Calculated properties

According to DFT (PBEsol), Sr2ZrTiO6 [Pmm2] (at 4 GPa) has an effective mass of electrons of 1.56 m_0. At the DFT (LDA) level, magnesium titanium trioxide (MgTiO3) [No. 140] (remark: doubtful) shows an effective mass of electrons of 0.74 m_0.